compound, space group, system, functional, remark, shortest nearest-neighbor distance [Å]
Ag2Al, Cm, -, r2SCAN meta-GGA, -, 2.726
Pd4AuSn, C2/m, -, r2SCAN meta-GGA, -, 2.786
Cu₂ZnSiSSe₃, "Cm, No. 8", -, HSE06 hybrid DFT, -, 2.161
RbGaP, C2/m, -, HSE06 hybrid DFT, -, 2.461
Cd₄HgSeTe₄, "Cm, No. 8", -, HSE06 hybrid DFT, -, 2.675
Ti₅O₂, "C2/c, No. 15", -, r2SCAN meta-GGA, -, 2.062
CdZn₃S₂Se₂, "Cm, No. 8", -, HSE06 hybrid DFT, -, 2.326
Mg6S5Se, C2/m, -, HSE06 hybrid DFT, -, 2.562
MnPd₁₀, "C2/m, No. 12", -, DFT (PBEsol), -, 2.692
Ba₃Pd₇In₂, "C2/m, No. 12", -, r2SCAN meta-GGA, -, 2.707
CaAg₂ZnF₈, "C2/m, No. 12", -, r2SCAN meta-GGA, -, 1.963
RbVCl₆, "C2/m, No. 12", -, r2SCAN meta-GGA, -, 2.232
La₃Au₂As₄, "C2/m, No. 12", -, r2SCAN meta-GGA, -, 2.562
Pt₃Cu₇, "C2/m, No. 12", -, r2SCAN meta-GGA, -, 2.553
Fe4ZnGa, C2/m, -, DFT (PBEsol), -, 2.419
La₂YIn₃Te₆, "C2/m, No. 12", -, HSE06 hybrid DFT, -, 3.108
Nb₈W₂Mo, "C2/m, No. 12", -, DFT (PBEsol), -, 2.756
Cs₂SrPb₂Se₄, "C2/m, No. 12", -, HSE06 hybrid DFT, -, 2.718
HfVO₄, "C2/m, No. 12", -, HSE06 hybrid DFT, -, 1.655
Ba₂In₂Bi₂P, "C2/m, No. 12", -, r2SCAN meta-GGA, -, 2.606
Sr₈RhAu₂, "C2/m, No. 12", -, r2SCAN meta-GGA, -, 2.907
Sc₅GeTe₅, "C2/m, No. 12", -, r2SCAN meta-GGA, -, 2.710
CuAlSTe, Cc, -, HSE06 hybrid DFT, -, 2.289
Ta2W2C3Si, C2/m, -, DFT (PBEsol), -, 2.115
VCr2Mn, F-43m, "(110) surface, 4.0 Å film", r2SCAN meta-GGA, "doubtful: the cells may be in different spin or electronic states, so their differences needn't come from the stated change", 2.533
In5NP2As2, Cm, -, r2SCAN meta-GGA, -, 2.190
Au₃Ag₂In₂, "C2/m, No. 12", -, DFT (PBEsol), -, 2.868
Pb₃S₂Se, "C2/c, No. 15", -, r2SCAN meta-GGA, -, 2.956
Nb4Ru, C2/m, -, r2SCAN meta-GGA, -, 2.674
Ta₃Nb₈, "C2/m, No. 12", -, r2SCAN meta-GGA, -, 2.830
La₂NiAgZn, "P2₁/m, No. 11", -, r2SCAN meta-GGA, -, 2.480
Bi2Ti2O7, C2/m, -, HSE06 hybrid DFT, -, 1.779